- tetragonal CuAl2(101) on a cubic Si(100) substrate: r2SCAN+rVV10 (remark: this method failed a lab check: work of separation) work of separation 1.87 J/m²